First-principles data

Calculations on the initial uptake of HfCl4 after the inhibitor pyrrole (100 Pa; a full layer wherever it stays) on bare W(110) surface relative to amorphous SiO$_{2}$ with 4.1 OH nm⁻² (precursor at 10 Pa) with transition-state theory on r2SCAN+rVV10 (no better than guessing on published processes) (remark: this method missed its lab check on sticking probabilities; first steps on ideal surfaces, not a film's selectivity; one patch of a glass that a learned potential made; the slab has a lower form; this approach missed its lab check on selectivity; uptake on SiO2 is rough; uptake on W(110) may be too low) yield a base-10 logarithm of the uptake rate on W(110) relative to SiO$_{2}$ at 150 °C of -10.0, a base-10 logarithm of the uptake rate on W(110) relative to SiO$_{2}$ at 250 °C of -9.1 and a base-10 logarithm of the uptake rate on W(110) relative to SiO$_{2}$ at 350 °C of -8.5.